Simulation summary

Formula & Space group & Functional & Volume [Å3/atom] \\
\hline
Fe₆CoNi & P4/mmm, #123 & LDA & 10.6 \\